Calculated properties

cubic GeTe was studied in r2SCAN meta-GGA, where its ω_max(Γ) of the simulation cell equals 84.94 1/cm.

Li3As [Fm-3m] was studied in DFT (PBEsol), where its ω_max(Γ) of the simulation cell equals 446.7 1/cm.

Within MACE-MPA-0 (machine-learned potential), MnRu₂Sn [P4/mmm, tetragonal] is found to have an ω_max(Γ) of the simulation cell of 254.2 1/cm.

rock salt VC was studied in PET-MAD-S 1.6 (machine-learned potential), where its ω_max(Γ) of the simulation cell equals 601.6 1/cm.

Pd₂Te₂IBr₃ [Pm, monoclinic] was studied in rVV10, where its ω_max(Γ) of the simulation cell equals 200.6 1/cm.

Within HISS, KGaGeSeS₃ [P1, triclinic] is found to have an ω_max(Γ) of the simulation cell of 413.6 1/cm and a ΔH_mix relative to KGaGeS₄ (I4̄) and KGaGeSe₄ (I4̄) of 3.216 meV atom⁻¹.

Mg₃Nb₂O₈ [R3̄m, rhombohedral] was studied in DFT (PBEsol), where its ω_max(Γ) of the simulation cell equals 850.2 1/cm.

Within DFT (PBEsol), KYLuF₇ [Amm2, orthorhombic] is found to have an ω_max(Γ) of the simulation cell of 515.4 1/cm.

RbCdCl₂Br [P4/mmm, tetragonal] was studied in DFT (PBEsol), where its ω_max(Γ) of the simulation cell equals 266.4 1/cm.

Within r2SCAN meta-GGA, NaLa₂TaS₃O₃ [Pc, monoclinic] is found to have an ω_max(Γ) of the simulation cell of 650.0 1/cm.

MnPtF₆ [R3̄, rhombohedral] (ε_[112̄0] = +2%, uniaxial) was studied in r2SCAN meta-GGA, where its ω_max(Γ) of the simulation cell equals 587.4 1/cm, its max. atomic spin moment m_s equals 4.246 μB, its total energy per atom referenced to zero strain equals 0.405 meV atom⁻¹ and its uniaxial tensile stress (negative in compression) equals 0.482 GPa.

MgO₂ [Pnnm, orthorhombic] was studied in CAM-B3LYP, where its ω_max(Γ) of the simulation cell equals 1006 1/cm.

Al₄N₂PAs [I4̄, tetragonal] was studied in DFT (PBEsol), where its ω_max(Γ) of the simulation cell equals 615.9 1/cm.

Within r2SCAN meta-GGA, AgCuCdSnSe₂S₂ [P1, triclinic] is found to have an ω_max(Γ) of the simulation cell of 310.5 1/cm and a ΔH_mix relative to AgCuCdSnSe₄ (I4̄) and AgCuCdSnS₄ (I4̄) of 1.477 meV atom⁻¹.

Within MACE-MPA-0 (machine-learned potential), Cd₂SbAsS₄Br₂ [Cm, monoclinic] is found to have an ω_max(Γ) of the simulation cell of 345.3 1/cm.

Within DFT (PBEsol), Na₄SiCN₄ [C2/m, monoclinic] is found to have an ω_max(Γ) of the simulation cell of 1952 1/cm.